## anatase TiO2 [I41/amd], Gd on Ti's site, in the growth that favours it most, with chemical potentials relative to the elements of -8.31 eV for Gd and -7.8 eV for Ti
r2SCAN with HSE06 band edges results
remark: the guest's 4f shell is frozen; not checked against measurements
E_form at the VBM (q = -1): 4.43 eV
energy of defect formation with the Fermi level at the gap centre: 2.61 eV

## tetragonal TiBaO3 [P4mm], Ru at an interstitial site, dopant-favourable growth limit, μ_Ru − μ_Ru(elemental) = 0 eV
r2SCAN with HSE06 band edges results
remark: the perfect host is probably unstable at 0 K; a lower state may be missing; not checked against measurements
E_form at the VBM (q = +4): -2.32 eV
E_form at the VBM (q = +3): -1.31 eV
E_form at the VBM (q = +2): 0.67 eV
E_form at the VBM (q = +1): 2.67 eV
E_form at the VBM (q = 0): 5.53 eV
energy of defect formation with the Fermi level at the gap centre: 3.65 eV

## beta-SiC, Li on the Si site, growth conditions chosen to minimise the dopant's formation energy, chemical potentials of -0.17 eV (Li) and -0.58 eV (Si) referenced to the elements
r2SCAN with HSE06 band edges results
remark: not checked against measurements
E_form at the VBM (q = 0): 5.08 eV
E_form at the VBM (q = -1): 6.49 eV
E_form at the VBM (q = -2): 8.37 eV
energy of defect formation with the Fermi level at the gap centre: 5.08 eV

## cubic diamond (C), B at an interstitial site, dopant-favourable growth limit, μ_B − μ_B(elemental) = -0.19 eV
r2SCAN with HSE06 band edges results
remark: a lower state may be missing; an unsure finite-size correction; not checked against measurements
E_form at the VBM (q = +2): 10.26 eV

## rhombohedral MoS2, F on the S site, site 3a, first shell 3 × Mo at 2.40 Å on average, in the dopant's best-case growth limit, with F at -3.49 eV and S at -1.49 eV versus their elemental reference phases
r2SCAN+rVV10 with HSE06 band edges results
remark: not checked against measurements
E_form at the VBM (q = +1): 0.73 eV
E_form at the VBM (q = 0): 1.42 eV
E_form at the VBM (q = -1): 2.77 eV
energy of defect formation with the Fermi level at the gap centre: 1.42 eV

## zinc-blende GaAs [F-43m], interstitial P, in the growth that favours it most, with chemical potentials relative to the elements of -0.14 eV for P
r2SCAN with HSE06 band edges results
remark: a lower state may be missing; not checked against measurements
E_form at the VBM (q = +1): 2.91 eV
E_form at the VBM (q = 0): 3.77 eV
E_form at the VBM (q = -1): 4.73 eV
E_form at the VBM (q = -2): 6.78 eV
E_form at the VBM (q = -3): 8.12 eV
energy of defect formation with the Fermi level at the gap centre: 3.59 eV

## rhombohedral Sb2Te3 [R-3m], As at an interstitial site, dopant-favourable growth limit, μ_As − μ_As(elemental) = 0 eV
r2SCAN+rVV10 with HSE06 band edges + a hydrogenic model with r2SCAN's band mass results
remark: an unsure finite-size correction; a lower state may be missing; not checked against measurements
E_form at the VBM (q = 0): 1.96 eV

## bixbyite Y2O3, Ru at an interstitial site, atoms exchanged with reservoirs of the pure elements
HSE06 hybrid DFT results
remark: a lower state may be missing; a hybrid suits this metal reservoir poorly; not checked against measurements
E_form at the VBM (q = 0): 4.90 eV
E_form at the VBM (q = -2): 14.59 eV

## Ge, Pd at an interstitial site, dopant-favourable growth limit, μ_Pd − μ_Pd(elemental) = -0.84 eV
r2SCAN with HSE06 band edges results
remark: an unsure finite-size correction; a lower state may be missing; not checked against measurements
E_form at the VBM (q = 0): 2.02 eV
energy of defect formation with the Fermi level at the gap centre: 2.02 eV

## GaSb (gallium antimonide), B at an interstitial site, atoms exchanged with reservoirs of the pure elements
HSE06 hybrid DFT results
remark: an unsure finite-size correction; a lower state may be missing; not checked against measurements
E_form at the VBM (q = -1): 4.50 eV

## AlAs (aluminum arsenide), K at an interstitial site, dopant-favourable growth limit, μ_K − μ_K(elemental) = -0.69 eV
r2SCAN with HSE06 band edges + a hydrogenic model with r2SCAN's band mass results
remark: a lower state may be missing; not checked against measurements
E_form at the VBM (q = 0): 4.39 eV

## alpha-Si3N4, C on the N site, site 2a, first shell 3 × Si at 1.73 Å on average, in the dopant's best-case growth limit, with C at 0 eV and N at -1.78 eV versus their elemental reference phases
r2SCAN with HSE06 band edges results
remark: not checked against measurements
E_form at the VBM (q = +1): 0.32 eV
E_form at the VBM (q = 0): 1.61 eV
E_form at the VBM (q = -1): 4.35 eV
energy of defect formation with the Fermi level at the gap centre: 1.28 eV

## h-BN [P63/mmc], Ir on B's site, in the growth that favours it most, with chemical potentials relative to the elements of 0 eV for Ir and -1.77 eV for B
r2SCAN+rVV10 with HSE06 band edges results
remark: not converged with the cell's size; an unsure finite-size correction; not checked against measurements
E_form at the VBM (q = +2): 4.66 eV
E_form at the VBM (q = -3): 20.18 eV

## Zn2SnO4 [P4122], P on Zn's site, on the 4c site with 4 O neighbours at a mean 1.99 Å, in the growth that favours it most, with chemical potentials relative to the elements of -1.92 eV for P and -0.48 eV for Zn
r2SCAN with HSE06 band edges results
remark: an unsure finite-size correction; not checked against measurements
E_form at the VBM (q = +3): -5.96 eV
energy of defect formation with the Fermi level at the gap centre: -1.05 eV

## t-ZrO2, vanadium on the Zr site, growth conditions chosen to minimise the dopant's formation energy, chemical potentials of -3.68 eV (V) and -6.91 eV (Zr) referenced to the elements
r2SCAN with HSE06 band edges results
remark: not checked against measurements
E_form at the VBM (q = +1): -2.33 eV
E_form at the VBM (q = 0): 0.68 eV
E_form at the VBM (q = -1): 3.80 eV
E_form at the VBM (q = -2): 8.71 eV
energy of defect formation with the Fermi level at the gap centre: 0.53 eV

## 2H-WSe2, Ti at an interstitial site, dopant-favourable growth limit, μ_Ti − μ_Ti(elemental) = -2.1 eV
r2SCAN+rVV10 with HSE06 band edges results
remark: a lower state may be missing; an unsure finite-size correction; not checked against measurements
E_form at the VBM (q = +4): 3.27 eV

## rutile MgF2, La on the Mg site, growth conditions chosen to minimise the dopant's formation energy, chemical potentials of -0.74 eV (La) and 0 eV (Mg) referenced to the elements
r2SCAN with HSE06 band edges results
remark: not converged with the cell's size; not checked against measurements
E_form at the VBM (q = +1): -4.90 eV
energy of defect formation with the Fermi level at the gap centre: -0.17 eV

## AlN (aluminum nitride), Ni on the Al site, growth conditions chosen to minimise the dopant's formation energy, chemical potentials of 0 eV (Ni) and -2.23 eV (Al) referenced to the elements
r2SCAN with HSE06 band edges results
remark: the defect may not keep this charge in a larger cell; an unsure finite-size correction; not checked against measurements
E_form at the VBM (q = +3): 2.44 eV

## 2H-WS2, Sr on the W site, atoms exchanged with reservoirs of the pure elements
HSE06 hybrid DFT results
remark: not converged with the cell's size; a hybrid suits this metal reservoir poorly; not checked against measurements
E_form at the VBM (q = 0): 4.70 eV

## wurtzite ZnO [P63mc], interstitial Ru, in the growth that favours it most, with chemical potentials relative to the elements of 0 eV for Ru
r2SCAN with HSE06 band edges results
remark: a lower state may be missing; not checked against measurements
E_form at the VBM (q = +2): 1.28 eV
E_form at the VBM (q = +1): 3.40 eV
E_form at the VBM (q = 0): 5.83 eV
energy of defect formation with the Fermi level at the gap centre: 3.82 eV

## ScAl7N8 (scandium aluminum nitride) [Cm], Mo on the Al site, chemically ordered alloy, host site 2a with 4-fold N coordination, d_avg = 1.91 Å, in the growth limit that most favors the defect, μ_Mo = -0.07 eV and μ_Al = -2.23 eV vs. the elements
r2SCAN with HSE06 band edges results
remark: the host itself is unstable; the chemical potentials are unsure; not checked against measurements
E_form at the VBM (q = +2): -2.92 eV
E_form at the VBM (q = +1): -0.87 eV
E_form at the VBM (q = 0): 2.72 eV
E_form at the VBM (q = -1): 6.79 eV
E_form at the VBM (q = -2): 12.00 eV
E_form at the VBM (q = -3): 17.60 eV

## bixbyite In2O3, C at an interstitial site, dopant-favourable growth limit, μ_C − μ_C(elemental) = 0 eV
r2SCAN with HSE06 band edges results
remark: a lower state may be missing; not checked against measurements
E_form at the VBM (q = +2): -1.35 eV

## rutile GeO2, P at an interstitial site, atoms exchanged with reservoirs of the pure elements
HSE06 hybrid DFT results
remark: a lower state may be missing; not checked against measurements
E_form at the VBM (q = +3): -3.71 eV

## fluorite CaF2, As on the Ca site, atoms exchanged with reservoirs of the pure elements
HSE06 hybrid DFT results
remark: not checked against measurements
E_form at the VBM (q = -2): 22.91 eV
E_form at the VBM (q = -3): 30.47 eV
E_form at the VBM (q = -4): 38.46 eV

## ZnInGaO4 [R3m], La on Zn's site, in the growth that favours it most, with chemical potentials relative to the elements of -4.94 eV for La and -0.21 eV for Zn
r2SCAN with HSE06 band edges + a hydrogenic model with r2SCAN's band mass results
remark: not checked against measurements
E_form at the VBM (q = 0): 1.74 eV

## alpha-Al2O3 [R-3c], Se on the O site, growth conditions chosen to minimise the dopant's formation energy, chemical potentials of 0 eV (Se) and -3.84 eV (O) referenced to the elements
r2SCAN with HSE06 band edges results
remark: not checked against measurements
E_form at the VBM (q = +1): 3.19 eV
E_form at the VBM (q = 0): 5.73 eV
energy of defect formation with the Fermi level at the gap centre: 5.73 eV

## HfZrO4 [P-1], N on O's site, an ordered alloy, on the 2i site with 1 Hf + 2 Zr + 1 O neighbours at a mean 2.20 Å, in the growth that favours it most, with chemical potentials relative to the elements of -1.03 eV for N and -4.13 eV for O
r2SCAN with HSE06 band edges results
remark: not checked against measurements
E_form at the VBM (q = +3): -2.15 eV
E_form at the VBM (q = +2): -0.96 eV
E_form at the VBM (q = +1): 0.79 eV
E_form at the VBM (q = 0): 2.42 eV
E_form at the VBM (q = -1): 4.47 eV
energy of defect formation with the Fermi level at the gap centre: 1.78 eV

## zinc-blende InSb [F-43m], interstitial B, in the growth that favours it most, with chemical potentials relative to the elements of 0 eV for B
r2SCAN+rVV10 with HSE06 band edges results
remark: an unsure finite-size correction; a lower state may be missing; the defect may not keep this charge in a larger cell; not checked against measurements
E_form at the VBM (q = +3): 4.17 eV
E_form at the VBM (q = +2): 3.72 eV

## InAs (indium arsenide), Ti on the In site, growth conditions chosen to minimise the dopant's formation energy, chemical potentials of -1.46 eV (Ti) and 0 eV (In) referenced to the elements
r2SCAN+rVV10 with HSE06 band edges results
remark: not checked against measurements
E_form at the VBM (q = +1): 1.00 eV
energy of defect formation with the Fermi level at the gap centre: 1.22 eV

## YAG (Al5Y3O12) [Ia-3d], As on the Al site, site 16a, first shell 6 × O at 1.92 Å on average, in the dopant's best-case growth limit, with As at 0 eV and Al at -4.89 eV versus their elemental reference phases
r2SCAN with HSE06 band edges results
remark: not checked against measurements
E_form at the VBM (q = +2): -4.76 eV
E_form at the VBM (q = +1): -0.88 eV
E_form at the VBM (q = 0): 2.33 eV
energy of defect formation with the Fermi level at the gap centre: 1.50 eV

## 2H-MoTe2 [P6_3/mmc], Ge on the Te site, growth conditions chosen to minimise the dopant's formation energy, chemical potentials of 0 eV (Ge) and -0.19 eV (Te) referenced to the elements
r2SCAN+rVV10 with HSE06 band edges results
remark: a lower state may be missing; not checked against measurements
E_form at the VBM (q = -1): 2.35 eV

## alpha-As2Te3 [C2/m], O on the Te site, Wyckoff 4i, first shell of 3 As, mean neighbour distance 2.82 Å, at the chemical-potential limit most favourable to the defect (O: -2.17 eV, Te: -0.01 eV, zero = pure element)
r2SCAN+rVV10 with HSE06 band edges results
remark: a lower state may be missing; not checked against measurements
E_form at the VBM (q = +2): 1.67 eV
E_form at the VBM (q = +1): 1.77 eV
E_form at the VBM (q = 0): 1.07 eV
E_form at the VBM (q = -2): 2.33 eV
energy of defect formation with the Fermi level at the gap centre: 1.07 eV